According to r²SCAN-D4//ωB97X-D3(BJ), the gas-phase electron-impact dissociative ionization MgCl(NiPr2) + e⁻ → Mg(NiPr2)⁺ (rearranged) + Cl + 2e⁻ (remark: not checked against measurements) has a thermochemical reaction threshold ΔE(0 K) of 11.37 eV.
According to ωB97M-V//ωB97X-D3(BJ), the gas-phase dissociative ionization e⁻ + BMe2(SMe) → BMe2 + SMe⁺ (rearranged) + 2 e⁻ (remark: not checked against measurements) has a thermochemical reaction threshold ΔE(0 K) of 12.45 eV.
According to PBE0-D3(BJ)//ωB97X-D3(BJ), loss of the neutral Me-amd ligand on electron-impact ionization of TiCl3(Me-amd) vapor, giving TiCl3⁺ and 2 e⁻ (Me-amd: N,N'-dimethylacetamidinato) (remark: not checked against measurements) has a thermochemical reaction threshold ΔE(0 K) of 12.44 eV.
At the PBE0-D3(BJ)//ωB97X-D3(BJ) level, the gas-phase dissociative electron attachment e⁻ + NbPhCl4 → NbCl4 + Ph⁻ (remark: not checked against measurements) shows a thermochemical reaction threshold ΔE(0 K) of 1.16 eV.
At the PBE0-D3(BJ)//ωB97X-D3(BJ) level, the gas-phase dissociative ionization e⁻ + BCl2(iPr-amd) → BCl(iPr-amd)⁺ + Cl + 2 e⁻ (iPr-amd: N,N'-diisopropylacetamidinato) (remark: not checked against measurements) shows a thermochemical reaction threshold ΔE(0 K) of 9.68 eV.
At the CCSD(T)//ωB97X-D3(BJ) level, the dissociative attachment process e + MoO2Cl2(AsH3) → Cl⁻ + MoO2Cl(AsH3) in the gas phase (remark: not checked against measurements; some of this molecule's thresholds have a large triples correction) shows a thermochemical reaction threshold ΔE(0 K) of -0.10 eV.
According to PBE0-D3(BJ)//ωB97X-D3(BJ), the gas-phase dissociative ionization e⁻ + SnCl3(hfac) → SnCl2(hfac) + Cl⁺ + 2 e⁻ (hfac: hexafluoroacetylacetonato) (remark: not checked against measurements) has a thermochemical reaction threshold ΔE(0 K) of 16.31 eV.
At the CCSD(T)//ωB97X-D3(BJ) level, the gas-phase dissociative electron attachment e⁻ + GeCl2(NMe2) → GeCl2⁻ + NMe2 (remark: not checked against measurements) shows a thermochemical reaction threshold ΔE(0 K) of -0.14 eV.